Task: estimate the SOGGA result for the (11-20) surface plane of AgAl7 (R-3m, rhombohedral) (thickness t = 4.3 Å).
Answer: D(E) averaged from about 0.2 eV below to about 0.2 eV above EF 0.424 states/eV per atom

Task: estimate the vdW-DF2 result for the (101) surface plane of TiAu2 (I4/mmm, tetragonal) (thickness t = 6.3 Å).
Answer: D(E) averaged from about 0.2 eV below to about 0.2 eV above EF 0.905 states/eV per atom, DOS spin polarization near EF 24.05 % and max. atomic spin moment ms 0.814 μB

Task: estimate the DFT (PBEsol) result for kotulskite (PdTe) (P63/mmc).
Answer: D(E) averaged from about 0.2 eV below to about 0.2 eV above EF 0.494 states/eV per atom and average vF 6.048 10⁵ m/s

Task: estimate the r2SCAN meta-GGA result for the (001) surface plane of WPt2 (Cmcm, orthorhombic) (thickness t = 4.5 Å).
Answer: D(E) averaged from about 0.2 eV below to about 0.2 eV above EF 0.788 states/eV per atom

Task: estimate the r2SCAN meta-GGA result for a thin film exposing the (100) face of Ba6CaMg (t_film ≈ 10 Å, surface ∥ parent {110}_tet, Li replacing the outermost Ca).
Answer: D(E) averaged from about 0.2 eV below to about 0.2 eV above EF 1.478 states/eV per atom

Q: What does r2SCAN meta-GGA give for the (100) surface plane of Sc2Ti2Sn2O (I4/mmm, tetragonal) (thickness t = 6.2 Å)?
A: The D(E) averaged from about 0.2 eV below to about 0.2 eV above EF is 1.130 states/eV per atom.

Task: estimate the r2SCAN meta-GGA result for L21 TiNi2Ga.
Answer: D(E) averaged from about 0.2 eV below to about 0.2 eV above EF 0.792 states/eV per atom and average vF 2.911 10⁵ m/s

Task: estimate the HSE06 hybrid DFT result for the (110) surface plane of YZr4Ru5 (P4/mmm, tetragonal) (thickness t = 4.6 Å).
Answer: D(E) averaged from about 0.2 eV below to about 0.2 eV above EF 0.595 states/eV per atom

Q: What does r2SCAN meta-GGA give for CuSnSb (P3m1, trigonal)?
A: The D(E) averaged from about 0.2 eV below to about 0.2 eV above EF is 0.369 states/eV per atom and the average vF is 9.541 10⁵ m/s.

Q: What does HSE06 hybrid DFT give for the (10-10) surface of Pd6Ge2Sb (P-62m) (12.3 Å film)?
A: The D(E) averaged from about 0.2 eV below to about 0.2 eV above EF is 0.165 states/eV per atom.

Task: estimate the HSE06 hybrid DFT result for the (10-10) surface plane of Ca2Cu3Ga (P6_3/mmc, hexagonal) (thickness t = 13.8 Å).
Answer: D(E) averaged from about 0.2 eV below to about 0.2 eV above EF 0.357 states/eV per atom

Task: estimate the HSE06 hybrid DFT result for the (100) surface plane of MgSnP (P4/nmm, tetragonal) (thickness t = 17.5 Å).
Answer: D(E) averaged from about 0.2 eV below to about 0.2 eV above EF 0.152 states/eV per atom

Q: What does r2SCAN meta-GGA give for a (110) film of W5As4 (about 14 Å thick, with Bi for the outermost As)?
A: The D(E) averaged from about 0.2 eV below to about 0.2 eV above EF is 0.476 states/eV per atom.

Task: estimate the MS-PBEl result for a thin film exposing the (11-20) face of Sc2InS (ca. 9 Å thick, in the ordered crystal's own setting).
Answer: D(E) averaged from about 0.2 eV below to about 0.2 eV above EF 0.691 states/eV per atom

Q: What does DFT (PBEsol) give for the (010) surface plane of Ca3Pt4Ga2 (C2/m, monoclinic) (thickness t = 8.5 Å)?
A: The D(E) averaged from about 0.2 eV below to about 0.2 eV above EF is 0.512 states/eV per atom.

Q: What does r2SCAN meta-GGA give for the (100) surface plane of CaBe2Ge2-type SrPd2Sb2 (thickness t = 11.6 Å)?
A: The D(E) averaged from about 0.2 eV below to about 0.2 eV above EF is 0.465 states/eV per atom.